Simulation summary

Task: estimate the HSE06 result for Ti2V3C4 [C2/m].
Answer: mean density of states in a window of roughly ±0.4 eV centred on EF 0.305 states/eV per atom

Task: estimate the HSE06 result for Ta-site Lu in trigonal TaB2 [P-3m1, #164] (on 1 of 18 sublattice sites).
Answer: mean density of states in a window of roughly ±0.4 eV centred on EF 0.262 states/eV per atom

Task: estimate the vdW-DF-cx result for Mg5Rh2Pt [Pbam].
Answer: mean density of states in a window of roughly ±0.4 eV centred on EF 0.401 states/eV per atom

Task: estimate the PBEsol result for Co-site Zn in cubic NbCo4Cu [F-43m, #216] (on 1 of 16 sublattice sites).
Answer: mean density of states in a window of roughly ±0.4 eV centred on EF 1.170 states/eV per atom, spin polarization ratio near the Fermi energy -37.13 % and maximum site-projected spin moment 0.738 μ_B

Q: What does r²SCAN+SOC give for Ti substituting for Sc (11-fold site) in Sc6RuP2 [P31m] (1 in 18)?
A: The mean density of states in a window of roughly ±0.4 eV centred on EF is 0.876 states/eV per atom.

Task: estimate the optB88-vdW result for monoclinic V3MoB4 [Pm, #6].
Answer: mean density of states in a window of roughly ±0.4 eV centred on EF 0.388 states/eV per atom

Task: estimate the r2SCAN result for the neutral Ba vacancy in orthorhombic BaAgSi [Immm, #71] (24-atom simulation cell).
Answer: mean density of states in a window of roughly ±0.4 eV centred on EF 0.551 states/eV per atom

Task: estimate the r2SCAN result for Y2Pt3PdGe4 [P-4m2].
Answer: mean density of states in a window of roughly ±0.4 eV centred on EF 0.455 states/eV per atom